First-principles data

| Compound | System | Theory | Remark | Result |
|---|---|---|---|---|
| wurtzite Al$_{0.75}$Sc$_{0.25}$N alloyed with Y at 16.7% of the cation sites | (0001) film, -2% biaxial strain, one Al$_{28}$Sc$_{12}$Y$_{8}$N$_{48}$ SQS | DFT (LDA) | not checked against measurements | v$_{L}$ along c at constant D 8.04 km/s |
| initially clean Cu(111) after adsorption of 4.6 S atoms per nm² | periodic surface cell, 0.66 nm² in area | r2SCAN+rVV10 | this method missed its lab check on level shifts | work function Φ 5.65 eV; change in work function from the unmodified surface 0.70 eV |
| polar orthorhombic (Pca21) HfO2 with Sn on 12.5% of the cation sites | stress-free, one quasi-random Hf28Sn4O64 cell | DFT-HSE06 | not checked against measurements | calculated energy band gap (counting any defect levels) 5.57 eV |
| gaseous TaBr⁻ | anion of: tantalum monobromide | ωB97M-V//ωB97X-D3(BJ) | - | GS spin multiplicity 4 |